Benchmark for AuF3 (P6122)

Density
- calculated, r2SCAN+rVV10: 7.11 g/cm³
- lab: 6.75 g/cm³ (293 K)

Formation energy
- calculated, r2SCAN+rVV10: -1.153 eV/atom
- lab: -363.6 kJ/mol, or -0.9421 eV/atom (formation enthalpy, single crystal, 298 K)
- lab: -86.9 kcal/mol, or -0.942 eV/atom (formation enthalpy, single crystal, 298 K)